Calculated properties

band alignment in G0W0 (on r²SCAN's bands) predicts that a (112) slab of GaTlSiTe4 (I-4, #82) (against: TiO2) has a G0W0 valence band offset (hole barrier) from rutile TiO2 of -1.99 eV and a lower of the G0W0 electron and hole injection barriers from rutile TiO2 of -1.99 eV.